Compound  Symmetry  Case  Method  CBM depth below vacuum [eV]
Mg₂CdTe₃ (magnesium cadmium telluride)  Cc, monoclinic  (010) surface plane, 20.5 Å thick film  hybrid DFT (HSE06)  3.43